First-principles data

When AgBa$_{2}$TeO$_{6}$ (space group I4/m) is calculated with r2SCAN, the magnetic moment per atom is 0.00 μB/atom.